Calculated properties

- O2 adsorbed on β-Si3N4(0001) with 6.0 Cl and 6.0 NH per nm², coverage 0.67 per nm², intact: r2SCAN+rVV10 closest-contact distance between adsorbate O and surface Cl atoms not bonded to each other 3.38 Å, largest change in O-O bond length on adsorption 0.001 Å